formula  symmetry  system  functional  remark  result
the gas-phase reaction Se(OtBu)2 → Se(OH)(OtBu) + Me2C=CH2  -  -  ωB97M-V//PBE0-D3(BJ)  not checked against measurements  reaction enthalpy at 298 K 72.9 kJ mol⁻¹; reaction Gibbs energy, Δ_rG, at T = 298 K and p = 1 bar 15 kJ mol⁻¹; reaction Gibbs energy, Δ_rG, at T = 500 K and p = 1 bar -27 kJ mol⁻¹; reaction Gibbs energy, Δ_rG, at T = 700 K and p = 1 bar -68 kJ mol⁻¹
the gas-phase ion-pair formation e⁻ + Rh(CO)3(NO) → Rh(CO)3⁺ + NO⁻ + e⁻  -  -  ωB97M-V//ωB97X-D3(BJ)  not checked against measurements; far from the other functionals  thermochemical threshold at 0 K 8.29 eV
bare (0001) face of cobalt  -  reaction HfCl4 → HfCl3* + Cl* at a full inhibitor layer of acetic acid (bound by AcOH → C2H3O2* + ½ H2; 6.8 per nm²), A = 1.47 nm² per cell  optB88-vdW//r2SCAN+rVV10  not checked against measurements; from a constrained structure, not a true saddle; the inhibitors move aside, over an unknown barrier; the top may be a constrained point on the way into the layer  apparent activation energy relative to the separated reactants -0.47 eV; TS energy on the inhibited surface relative to that on the uninhibited surface, each at its best site 1.29 eV
hydroxylated m-HfO2(-111) slab with 2.3 singly coordinated and 2.3 bridge-bonded OH groups per nm² of surface  -  surface Hf atom (bonded to 6 O, and to O of the adsorbate; 1.8 Å below the adsorbate-free surface's top heavy atom; one of 2 alike) beside the adsorbed product of the step OH* + CF3COOH → O2CCF3* + H2O, 0.76 nm⁻² coverage  PBEsol ΔSCF on r2SCAN+rVV10 geometries  its lab check passed, but had no case like this; the product may have lower forms; less sure for a transition metal in a compound  Hf 4f7/2 binding energy shift relative to the substrate peak 0.11 eV
diamond cubic Si  Fd-3m  (Si_i + Ge_Si) complex, charge -1, spin 1/2, about Cs symmetry, nucleus: Si with 4 Si at 2.34 to 2.36 Å, 5.05 Å from the atom with the most spin, mean of 2 alike  PBEsol on HSE06 geometries  probably depends on the cell's size; sensitive to the k-mesh  spin-up minus spin-down electron count in the atom's Voronoi cell 0.009 electrons
polar orthorhombic (Pca21) Hf0.5Zr0.5O2 with Ba on 3.12% of the cation sites and compensating vacancies on 1.56% of the O sites  -  (111) film at -2% biaxial strain, one quasi-random Zr16Hf15BaO63 cell, single domain, axis 1 the long one and 3 along the polarization as counted from fluorite  DFT (LDA)  not checked against measurements  stiffness coefficient C44 91 GPa; stiffness coefficient C55 99 GPa; stiffness coefficient C66 129 GPa
H⁻ production by DEA to gas-phase TeH(SH) with Te(SH) as the neutral fragment  -  -  ωB97M-V//ωB97X-D3(BJ)  not checked against measurements  thermochemical threshold at 0 K 1.79 eV
Pb2ZrTiO6  R3m  Ga on Zr's site  DD-RSH-CAM  -  nearest-neighbour distance d_NN of Ga (neighbour: O), charge +1 1.84 Å; displacement of Ga from the lattice site in charge state +1 0.42 Å; nearest-neighbour distance d_NN of Ga (neighbour: O), charge -1 1.90 Å; displacement of Ga from the lattice site in charge state -1 0.09 Å
vapor-phase conversion of SiBr4 and CH3 into SiBr3 and CH3Br by an abstraction mechanism  -  -  PBE0-D3(BJ)//ωB97X-D3(BJ)  -  enthalpy of reaction at 298 K 67.0 kJ mol⁻¹
Ag substituted at the Ta position in non-crystalline Ru50Ta50  -  averaged over sites  DFT (r2SCAN)  a learned potential made the glass  Bader charge of Ag -0.39 e; V_Bader(Ag) 16.6 Å3; μ(Ag) 0.0 Bohr magnetons; distance from Ag to its nearest neighbor 2.67 Å
*MoCl5 + *SiCl3 → *MoCl4 + *SiCl4 on Si-terminated tetragonal-phase MoSi2(112)  -  -  rev-vdW-DF2  a lower path, on which other bonds change too, may exist; further bonds break past the saddle  transition-state Mo–Cl bond length for the bond being broken 2.58 Å; Cl···Si distance in the TS geometry (bond making) 2.52 Å; ν_imag of the transition state (magnitude, slab frozen) 100 cm^-1; Q_ads^TS (Bader, net) -2.38 e; ΔE_ZPE‡ for the forward reaction -0.02 eV
reaction WO2I2(g) → WOI2(g) + O(g)  -  -  B2GP-PLYP-D3(BJ)//ωB97X-D3(BJ)  not checked against measurements  dissociation energy at 0 K 7.30 eV
w-AlN:In with In at 8.33% of cation sites  -  (0001) monodomain film, in-plane biaxial strain 0%, a single quasi-random Al44In4N48 configuration  DFT (r2SCAN)  not checked against measurements  stiffness coefficient C11 384 GPa; stiffness coefficient C12 135 GPa; stiffness coefficient C13 105 GPa; stiffness coefficient C33 371 GPa; stiffness coefficient C44 114 GPa
CoCp(CO)2 adsorbed on amorphous SiO2 with 4.1 Si-CH3 per nm²  -  molecularly adsorbed at 0.69 per nm²  r2SCAN+rVV10  one small patch, and a learned potential made the glass  deformation energy of the substrate 0.07 eV; E_def(adsorbate) 0.01 eV; interaction energy of adsorbate and substrate frozen in their adsorbed geometries -0.74 eV; ΔE_c,nl on adsorption (nonlocal dispersion term) -0.56 eV
MFM capacitor at 0 V (ferroelectric: Pca21 Hf0.5Zr0.5O2 (001), both electrodes: Ir (001))  -  8-cation-plane slab with ordered cations, fcc Ir epitaxially strained to the slab, atomically abrupt contacts, no domain walls, zero of polarization at cubic fluorite  TASK on r2SCAN+rVV10 geometries  the same calculation in r2SCAN+rVV10 missed its lab check; the electrode is strained by up to 7.4%; an electrode reconstructed; includes any change in the interface's bonding  Φ_n(P away from electrode) − Φ_n(P toward electrode) -0.55 eV
amorphous phase of In-Ga-Zn-O with 2:3:1 cation stoichiometry  -  O atom (bonded to 2 Ga and 2 Zn; 3.43 Å from the defect) at interstitial H (charge -1; as H on metal; nearest metals Ga at 1.6 Å, Zn at 1.7 Å, Ga at 2.5 Å, Ga at 3.0 Å and In at 3.0 Å)  DFT (r2SCAN)  such values missed their lab check; a learned potential made the glass; usually not the lowest form at this charge; includes a lasting rearrangement of the glass  ¹⁷O quadrupolar coupling constant C_Q -1.90 MHz; quadrupole asymmetry parameter η 0.54